Relaxed structures from a DFT study of Mn at the Σ3 (111)[1-10] symmetric tilt grain boundary in fcc Ir

They can include metastable forms and reference structures, such as a clean host or a free molecule. Learned potentials proposed many of the starting structures, and made any amorphous part.

A periodic cell (Ir143Mn, net moment 2.9 μB), relaxed in r2SCAN with the first 12 atoms held:
144
Lattice="8.1564 -4.7091 0 8.1564 4.7091 0 0 0 26.646" pbc="T T T"
Ir 6.118 -3.532 0
Ir 8.836 -3.532 0
Ir 2.04 -1.177 0
Ir 4.758 -1.177 0
Ir 7.477 -1.177 0
Ir 10.196 -1.177 0
Ir 12.914 -1.177 0
Ir 3.399 1.177 0
Ir 6.117 1.177 0
Ir 8.836 1.177 0
Ir 11.555 1.177 0
Ir 7.477 3.532 0
Ir 3.399 -1.963 2.23
Ir 6.118 -1.962 2.23
Ir 8.838 -1.963 2.23
Ir 11.556 -1.963 2.23
Ir 2.04 0.392 2.23
Ir 4.76 0.391 2.231
Ir 7.477 0.392 2.23
Ir 10.196 0.393 2.231
Ir 12.916 0.392 2.23
Ir 15.633 0.391 2.231
Ir 6.119 2.747 2.23
Ir 8.837 2.746 2.23
Ir 4.758 -2.747 4.438
Ir 7.477 -2.748 4.436
Ir 10.196 -2.747 4.442
Ir 0.679 -0.393 4.436
Ir 3.4 -0.393 4.436
Ir 6.121 -0.395 4.445
Ir 8.837 -0.392 4.436
Ir 11.555 -0.392 4.436
Ir 14.271 -0.394 4.444
Ir 4.759 1.961 4.436
Ir 7.477 1.962 4.438
Ir 10.196 1.965 4.444
Ir 6.121 -3.53 6.664
Ir 8.839 -3.532 6.663
Ir 4.755 -1.177 6.664
Ir 7.475 -1.177 6.657
Ir 10.197 -1.18 6.663
Ir 12.918 -1.176 6.657
Ir 3.398 1.178 6.663
Ir 6.115 1.18 6.664
Ir 8.836 1.173 6.664
Ir 11.557 1.173 6.664
Ir 7.482 3.532 6.664
Ir 10.197 3.528 6.657
Ir 7.484 -4.314 8.892
Ir 6.119 -1.96 8.887
Ir 8.841 -1.965 8.888
Ir 11.553 -1.965 8.887
Ir 2.04 0.395 8.887
Ir 4.754 0.395 8.892
Ir 7.476 0.39 8.887
Ir 10.197 0.384 8.892
Ir 12.918 0.39 8.888
Ir 6.119 2.749 8.887
Ir 8.84 2.745 8.888
Ir 11.554 2.744 8.887
Ir 7.493 -2.748 11.094
Mn 10.197 -2.748 11.106
Ir 0.689 -0.38 11.094
Ir 3.392 -0.381 11.094
Ir 6.119 -0.394 11.094
Ir 8.845 -0.406 11.094
Ir 11.549 -0.407 11.094
Ir 14.275 -0.393 11.095
Ir 4.744 1.962 11.094
Ir 7.479 1.962 11.092
Ir 10.197 1.961 11.095
Ir 12.915 1.96 11.092
Ir 8.838 -3.533 13.316
Ir 2.041 -1.173 13.316
Ir 4.761 -1.177 13.32
Ir 7.484 -1.182 13.315
Ir 10.197 -1.179 13.316
Ir 12.912 -1.182 13.316
Ir 3.401 1.176 13.316
Ir 6.119 1.174 13.32
Ir 8.84 1.176 13.32
Ir 11.556 1.176 13.32
Ir 14.276 1.174 13.32
Ir 7.478 3.531 13.32
Ir 4.759 -2.748 15.549
Ir 7.477 -2.746 15.55
Ir 10.197 -2.748 15.532
Ir 8.835 -0.394 15.55
Ir 11.558 -0.394 15.549
Ir 7.478 1.962 15.549
Ir 8.839 4.314 15.549
Ir 3.398 -0.395 15.55
Ir 6.118 -0.393 15.552
Ir 14.275 -0.393 15.551
Ir 4.76 1.963 15.55
Ir 10.197 1.961 15.551
Ir 7.478 -4.317 17.76
Ir 3.398 -1.962 17.758
Ir 6.118 -1.962 17.759
Ir 8.838 -1.963 17.758
Ir 11.554 -1.963 17.758
Ir 2.04 0.394 17.758
Ir 4.757 0.393 17.76
Ir 7.477 0.392 17.759
Ir 10.196 0.391 17.76
Ir 12.915 0.392 17.758
Ir 6.117 2.747 17.758
Ir 8.837 2.747 17.758
Ir 6.118 -3.533 19.982
Ir 8.837 -3.532 19.982
Ir 2.04 -1.178 19.983
Ir 4.759 -1.178 19.982
Ir 7.478 -1.178 19.983
Ir 10.196 -1.178 19.982
Ir 12.915 -1.178 19.983
Ir 3.399 1.177 19.983
Ir 6.119 1.177 19.982
Ir 8.837 1.177 19.982
Ir 11.556 1.177 19.982
Ir 7.477 3.531 19.982
Ir 4.758 -2.748 22.206
Ir 7.478 -2.747 22.206
Ir 10.196 -2.748 22.206
Ir 0.68 -0.393 22.206
Ir 3.399 -0.393 22.206
Ir 6.118 -0.393 22.205
Ir 8.837 -0.393 22.206
Ir 11.556 -0.393 22.206
Ir 14.274 -0.393 22.206
Ir 4.758 1.962 22.206
Ir 7.478 1.962 22.206
Ir 10.196 1.962 22.206
Ir 7.476 -4.317 24.416
Ir 3.398 -1.962 24.416
Ir 6.117 -1.962 24.415
Ir 8.836 -1.962 24.416
Ir 11.554 -1.962 24.416
Ir 2.039 0.393 24.416
Ir 4.757 0.393 24.415
Ir 7.476 0.393 24.415
Ir 10.195 0.393 24.416
Ir 12.914 0.393 24.415
Ir 6.117 2.747 24.416
Ir 8.835 2.747 24.416

A periodic cell (Ir143Mn, net moment 2.9 μB), relaxed in r2SCAN with the first 12 atoms held:
144
Lattice="8.1564 -4.7091 0 8.1564 4.7091 0 0 0 26.646" pbc="T T T"
Ir 6.118 -3.532 0
Ir 8.836 -3.532 0
Ir 2.04 -1.177 0
Ir 4.758 -1.177 0
Ir 7.477 -1.177 0
Ir 10.196 -1.177 0
Ir 12.914 -1.177 0
Ir 3.399 1.177 0
Ir 6.117 1.177 0
Ir 8.836 1.177 0
Ir 11.555 1.177 0
Ir 7.477 3.532 0
Ir 7.478 -4.317 2.229
Ir 3.399 -1.963 2.231
Ir 6.119 -1.963 2.23
Ir 8.837 -1.964 2.229
Ir 11.556 -1.963 2.23
Ir 2.039 0.392 2.229
Ir 4.759 0.392 2.231
Ir 7.477 0.392 2.231
Ir 10.196 0.392 2.231
Ir 12.915 0.392 2.231
Ir 6.118 2.747 2.231
Ir 8.837 2.747 2.23
Ir 4.758 -2.747 4.439
Ir 7.478 -2.748 4.439
Ir 10.196 -2.748 4.439
Ir 0.68 -0.392 4.439
Ir 3.401 -0.394 4.441
Ir 6.117 -0.393 4.439
Ir 8.837 -0.391 4.441
Ir 11.556 -0.393 4.439
Ir 14.273 -0.394 4.441
Ir 4.759 1.962 4.439
Ir 7.477 1.962 4.439
Ir 10.196 1.962 4.439
Ir 6.119 -3.533 6.661
Ir 8.838 -3.533 6.667
Ir 2.04 -1.177 6.661
Ir 4.761 -1.179 6.669
Ir 7.479 -1.178 6.661
Ir 10.196 -1.178 6.661
Ir 12.914 -1.179 6.668
Ir 3.399 1.177 6.661
Ir 6.119 1.177 6.662
Ir 8.838 1.179 6.668
Ir 11.556 1.176 6.662
Ir 7.478 3.532 6.661
Ir 7.48 -4.317 8.89
Ir 6.114 -1.96 8.877
Ir 8.838 -1.965 8.89
Ir 11.563 -1.96 8.877
Ir 2.04 0.392 8.89
Ir 4.757 0.394 8.889
Ir 7.477 0.389 8.888
Ir 10.199 0.388 8.888
Ir 12.918 0.394 8.888
Ir 6.123 2.746 8.888
Ir 8.838 2.739 8.877
Ir 11.553 2.747 8.889
Ir 7.483 -2.751 11.106
Ir 4.762 -2.745 11.096
Ir 10.192 -2.75 11.105
Ir 0.681 -0.388 11.105
Ir 3.391 -0.388 11.101
Ir 6.118 -0.396 11.096
Ir 8.838 -0.403 11.101
Ir 11.557 -0.397 11.096
Ir 14.283 -0.388 11.101
Ir 4.757 1.964 11.097
Ir 7.481 1.963 11.096
Ir 10.193 1.962 11.097
Ir 6.126 -3.538 13.322
Mn 8.839 -3.534 13.322
Ir 2.042 -1.172 13.323
Ir 4.759 -1.178 13.322
Ir 7.486 -1.182 13.322
Ir 10.191 -1.181 13.322
Ir 12.918 -1.178 13.322
Ir 3.396 1.172 13.323
Ir 6.12 1.176 13.322
Ir 8.838 1.174 13.322
Ir 11.557 1.175 13.322
Ir 7.478 3.537 13.322
Ir 7.484 -2.751 15.539
Ir 10.193 -2.75 15.54
Ir 4.762 -2.746 15.549
Ir 0.681 -0.389 15.54
Ir 3.393 -0.389 15.544
Ir 6.119 -0.397 15.549
Ir 8.839 -0.403 15.544
Ir 11.558 -0.397 15.549
Ir 14.285 -0.389 15.544
Ir 4.758 1.964 15.548
Ir 7.482 1.962 15.549
Ir 10.194 1.962 15.548
Ir 7.479 -4.317 17.756
Ir 6.113 -1.96 17.769
Ir 8.837 -1.964 17.756
Ir 11.562 -1.96 17.769
Ir 2.039 0.393 17.755
Ir 4.757 0.395 17.757
Ir 7.476 0.388 17.757
Ir 10.198 0.388 17.757
Ir 12.918 0.395 17.757
Ir 6.122 2.747 17.757
Ir 8.838 2.739 17.769
Ir 11.552 2.747 17.757
Ir 6.119 -3.533 19.985
Ir 8.837 -3.533 19.978
Ir 2.04 -1.177 19.985
Ir 4.761 -1.179 19.977
Ir 7.479 -1.179 19.985
Ir 10.196 -1.178 19.985
Ir 12.914 -1.179 19.977
Ir 3.399 1.176 19.985
Ir 6.119 1.177 19.984
Ir 8.838 1.179 19.977
Ir 11.556 1.176 19.984
Ir 7.478 3.532 19.985
Ir 4.759 -2.747 22.207
Ir 7.478 -2.748 22.206
Ir 10.196 -2.748 22.206
Ir 0.681 -0.393 22.206
Ir 3.401 -0.394 22.204
Ir 6.118 -0.393 22.206
Ir 8.838 -0.391 22.205
Ir 11.557 -0.393 22.206
Ir 14.274 -0.394 22.205
Ir 4.759 1.962 22.206
Ir 7.478 1.961 22.206
Ir 10.197 1.961 22.206
Ir 7.477 -4.316 24.417
Ir 3.398 -1.962 24.415
Ir 6.117 -1.962 24.415
Ir 8.836 -1.963 24.417
Ir 11.555 -1.962 24.416
Ir 2.038 0.393 24.417
Ir 4.758 0.393 24.415
Ir 7.477 0.392 24.415
Ir 10.196 0.392 24.415
Ir 12.914 0.392 24.415
Ir 6.117 2.747 24.415
Ir 8.836 2.747 24.416

A slab (Ir143Mn, net moment 3.2 μB), relaxed in r2SCAN with the first 12 atoms held:
144
Lattice="8.1564 -4.7091 0 8.1564 4.7091 0 0 0 37.32" pbc="T T F"
Ir 6.118 -3.532 19.77
Ir 8.836 -3.532 19.77
Ir 2.04 -1.178 19.77
Ir 4.759 -1.178 19.77
Ir 7.477 -1.178 19.77
Ir 10.196 -1.178 19.77
Ir 12.915 -1.178 19.77
Ir 3.399 1.177 19.77
Ir 6.118 1.177 19.77
Ir 8.837 1.177 19.77
Ir 11.556 1.177 19.77
Ir 7.477 3.531 19.77
Ir 6.117 -3.532 6.502
Ir 8.836 -3.532 6.502
Ir 2.039 -1.177 6.502
Ir 4.758 -1.177 6.502
Ir 7.476 -1.177 6.502
Ir 10.195 -1.177 6.502
Ir 12.914 -1.177 6.502
Ir 3.398 1.177 6.502
Ir 6.117 1.177 6.502
Ir 8.836 1.177 6.502
Ir 11.555 1.177 6.502
Ir 7.476 3.532 6.502
Ir 4.757 -2.747 8.673
Ir 7.476 -2.747 8.673
Ir 10.195 -2.747 8.673
Ir 0.679 -0.392 8.673
Ir 3.398 -0.392 8.673
Ir 6.117 -0.392 8.673
Ir 8.836 -0.392 8.673
Ir 11.554 -0.392 8.673
Ir 14.273 -0.392 8.673
Ir 4.758 1.962 8.673
Ir 7.476 1.962 8.673
Ir 10.195 1.962 8.673
Ir 7.477 -4.317 10.88
Ir 3.399 -1.962 10.88
Ir 6.118 -1.962 10.88
Ir 8.836 -1.962 10.88
Ir 11.555 -1.962 10.88
Ir 2.039 0.392 10.88
Ir 4.758 0.392 10.88
Ir 7.477 0.392 10.879
Ir 10.196 0.392 10.88
Ir 12.915 0.392 10.879
Ir 6.117 2.747 10.88
Ir 8.836 2.747 10.88
Ir 6.118 -3.532 13.108
Ir 8.837 -3.532 13.108
Ir 2.04 -1.178 13.108
Ir 4.758 -1.178 13.108
Ir 7.477 -1.178 13.108
Ir 10.196 -1.178 13.108
Ir 12.915 -1.178 13.108
Ir 3.399 1.177 13.108
Ir 6.118 1.177 13.108
Ir 8.837 1.177 13.108
Ir 11.556 1.177 13.108
Ir 7.478 3.531 13.108
Ir 4.758 -2.747 15.331
Ir 7.476 -2.747 15.332
Ir 10.195 -2.747 15.332
Ir 0.679 -0.392 15.332
Ir 3.398 -0.392 15.332
Ir 6.117 -0.392 15.331
Ir 8.836 -0.392 15.332
Ir 11.555 -0.392 15.331
Ir 14.273 -0.392 15.332
Ir 4.758 1.962 15.331
Ir 7.476 1.962 15.331
Ir 10.195 1.962 15.331
Ir 7.476 -4.316 17.541
Ir 3.398 -1.962 17.541
Ir 6.117 -1.962 17.543
Ir 8.835 -1.962 17.541
Ir 11.555 -1.962 17.541
Ir 2.039 0.392 17.541
Ir 4.758 0.393 17.541
Ir 7.477 0.392 17.543
Ir 10.195 0.392 17.543
Ir 12.914 0.392 17.542
Ir 6.117 2.747 17.543
Ir 8.836 2.747 17.541
Ir 3.397 -1.961 21.997
Ir 6.118 -1.963 22.006
Ir 8.835 -1.96 21.997
Ir 11.552 -1.96 21.997
Ir 2.037 0.394 22.003
Ir 4.756 0.393 21.997
Ir 7.475 0.394 22.001
Ir 10.193 0.397 22.006
Ir 12.912 0.393 22.001
Ir 15.63 0.392 21.997
Ir 6.112 2.746 22.006
Ir 8.833 2.749 21.997
Ir 7.473 -2.745 24.205
Ir 10.193 -2.748 24.21
Ir 0.679 -0.39 24.21
Ir 3.395 -0.391 24.211
Ir 6.113 -0.389 24.211
Ir 8.834 -0.394 24.211
Ir 11.553 -0.394 24.21
Ir 14.274 -0.39 24.211
Ir 4.758 1.964 24.204
Ir 7.478 1.964 24.21
Ir 10.194 1.961 24.204
Ir 12.91 1.964 24.211
Ir 6.115 -3.531 26.443
Ir 8.837 -3.532 26.439
Ir 4.749 -1.172 26.445
Ir 7.475 -1.176 26.443
Ir 10.195 -1.188 26.445
Ir 12.915 -1.177 26.443
Ir 3.398 1.178 26.437
Ir 6.118 1.178 26.443
Ir 8.836 1.176 26.443
Ir 11.554 1.176 26.443
Ir 7.485 3.537 26.445
Ir 10.194 3.531 26.437
Ir 7.493 -4.314 28.647
Ir 6.113 -1.96 28.643
Ir 8.842 -1.978 28.647
Ir 11.544 -1.98 28.648
Ir 3.385 -1.946 28.646
Ir 4.737 0.395 28.646
Ir 7.476 0.394 28.644
Ir 10.193 0.39 28.641
Ir 12.912 0.392 28.644
Ir 6.118 2.75 28.641
Ir 8.846 2.765 28.648
Mn 2.037 0.394 28.651
Ir 7.484 -2.751 30.807
Ir 10.193 -2.763 30.806
Ir 0.692 -0.383 30.806
Ir 3.382 -0.383 30.805
Ir 6.117 -0.389 30.807
Ir 8.83 -0.391 30.808
Ir 11.556 -0.39 30.807
Ir 14.27 -0.388 30.808
Ir 4.747 1.957 30.806
Ir 7.475 1.96 30.807
Ir 10.194 1.973 30.805
Ir 12.911 1.96 30.807

A slab (Ir143Mn, net moment 2.8 μB), relaxed in r2SCAN with the first 12 atoms held:
144
Lattice="8.1564 -4.7091 0 8.1564 4.7091 0 0 0 37.32" pbc="T T F"
Ir 6.118 -3.532 19.77
Ir 8.836 -3.532 19.77
Ir 2.04 -1.178 19.77
Ir 4.759 -1.178 19.77
Ir 7.477 -1.178 19.77
Ir 10.196 -1.178 19.77
Ir 12.915 -1.178 19.77
Ir 3.399 1.177 19.77
Ir 6.118 1.177 19.77
Ir 8.837 1.177 19.77
Ir 11.556 1.177 19.77
Ir 7.477 3.531 19.77
Mn 8.829 -3.533 6.29
Ir 4.759 -1.182 6.504
Ir 7.472 -1.159 6.512
Ir 10.189 -1.158 6.512
Ir 12.903 -1.182 6.503
Ir 3.409 1.165 6.512
Ir 6.11 1.176 6.502
Ir 8.831 1.183 6.503
Ir 11.548 1.177 6.502
Ir 14.252 1.166 6.512
Ir 7.452 3.521 6.512
Ir 10.207 3.523 6.512
Ir 7.487 -2.757 8.658
Ir 10.174 -2.757 8.657
Ir 4.755 -2.74 8.682
Ir 0.674 -0.375 8.657
Ir 3.382 -0.388 8.667
Ir 6.106 -0.4 8.682
Ir 8.831 -0.405 8.666
Ir 11.557 -0.4 8.682
Ir 14.278 -0.388 8.666
Ir 4.751 1.97 8.682
Ir 7.48 1.958 8.682
Ir 10.181 1.958 8.682
Ir 6.108 -1.961 10.892
Ir 8.832 -1.964 10.876
Ir 11.556 -1.961 10.892
Ir 2.034 0.392 10.877
Ir 4.751 0.398 10.88
Ir 7.468 0.386 10.88
Ir 10.195 0.386 10.88
Ir 12.913 0.398 10.88
Ir 15.629 0.391 10.876
Ir 6.12 2.745 10.88
Ir 8.832 2.74 10.892
Ir 11.543 2.745 10.88
Ir 8.833 -3.533 13.102
Ir 4.759 -1.181 13.102
Ir 7.475 -1.179 13.111
Ir 10.191 -1.179 13.111
Ir 12.908 -1.181 13.102
Ir 3.394 1.175 13.111
Ir 6.115 1.176 13.114
Ir 8.834 1.18 13.102
Ir 11.552 1.175 13.114
Ir 14.272 1.175 13.111
Ir 7.473 3.532 13.111
Ir 10.193 3.532 13.111
Ir 7.475 -2.749 15.334
Ir 10.191 -2.748 15.334
Ir 0.677 -0.391 15.334
Ir 3.397 -0.394 15.33
Ir 6.114 -0.393 15.332
Ir 8.833 -0.391 15.33
Ir 11.552 -0.394 15.332
Ir 14.269 -0.394 15.33
Ir 4.755 1.962 15.332
Ir 7.474 1.962 15.332
Ir 10.192 1.962 15.332
Ir 12.912 1.962 15.332
Ir 7.475 -4.317 17.544
Ir 6.115 -1.962 17.541
Ir 8.834 -1.963 17.544
Ir 11.553 -1.963 17.542
Ir 2.037 0.392 17.544
Ir 4.756 0.392 17.541
Ir 7.475 0.392 17.541
Ir 10.194 0.392 17.541
Ir 12.913 0.392 17.541
Ir 6.116 2.747 17.541
Ir 8.834 2.747 17.541
Ir 11.553 2.747 17.541
Ir 7.478 -4.318 22.001
Ir 3.399 -1.963 22.001
Ir 6.118 -1.963 22.002
Ir 8.837 -1.964 22.001
Ir 11.556 -1.963 22.002
Ir 2.04 0.391 22.001
Ir 4.759 0.391 22.001
Ir 7.477 0.391 22.001
Ir 10.197 0.391 22.001
Ir 12.915 0.391 22.001
Ir 6.118 2.745 22.001
Ir 8.837 2.746 22.002
Ir 7.48 -2.75 24.211
Ir 10.198 -2.75 24.211
Ir 0.683 -0.395 24.211
Ir 3.401 -0.395 24.21
Ir 6.12 -0.395 24.211
Ir 8.839 -0.395 24.211
Ir 11.558 -0.395 24.211
Ir 14.277 -0.395 24.211
Ir 4.761 1.959 24.211
Ir 7.48 1.959 24.211
Ir 10.198 1.96 24.211
Ir 12.917 1.959 24.211
Ir 8.842 -3.537 26.441
Ir 4.764 -1.182 26.442
Ir 7.483 -1.182 26.442
Ir 10.202 -1.182 26.442
Ir 12.921 -1.182 26.442
Ir 3.405 1.172 26.442
Ir 6.123 1.172 26.442
Ir 8.842 1.172 26.442
Ir 11.561 1.172 26.442
Ir 14.28 1.172 26.442
Ir 7.483 3.527 26.442
Ir 10.202 3.527 26.442
Ir 6.123 -1.967 28.648
Ir 8.842 -1.967 28.648
Ir 11.561 -1.967 28.648
Ir 2.045 0.387 28.648
Ir 4.764 0.387 28.649
Ir 7.483 0.388 28.649
Ir 10.201 0.387 28.649
Ir 12.92 0.387 28.649
Ir 15.639 0.387 28.648
Ir 6.123 2.742 28.649
Ir 8.842 2.742 28.648
Ir 11.561 2.742 28.649
Ir 7.483 -2.753 30.819
Ir 10.202 -2.753 30.819
Ir 3.405 -0.398 30.819
Ir 6.124 -0.398 30.819
Ir 8.843 -0.398 30.819
Ir 11.562 -0.398 30.819
Ir 14.281 -0.398 30.819
Ir 4.765 1.956 30.819
Ir 7.484 1.957 30.819
Ir 10.202 1.957 30.819
Ir 12.921 1.956 30.819
Ir 8.843 4.311 30.819
